r2SCAN run on TaMnFeSi (No. 216) finished: number of electrons in occupied 5d states per Ta atom = 4.1, tantalum 5d band centre (filled states only, valence band top at zero) = -3.34 eV, number of electrons in occupied 3d states per Mn atom = 6.2, manganese 3d band centre (filled states only, valence band top at zero) = -1.60 eV, number of electrons in occupied 3d states per Fe atom = 7.0, iron 3d band centre (filled states only, valence band top at zero) = -2.02 eV
r²SCAN+rVV10 run on C7H11N3O3 (No. 2) finished: number of electrons in occupied 2p states per C atom = 2.8, carbon 2p band centre (filled states only, valence band top at zero) = -4.38 eV, number of electrons in occupied 1s states per H atom = 0.7, hydrogen 1s band centre (filled states only, valence band top at zero) = -5.39 eV, number of electrons in occupied 2p states per O atom = 4.5, oxygen 2p band centre (filled states only, valence band top at zero) = -3.88 eV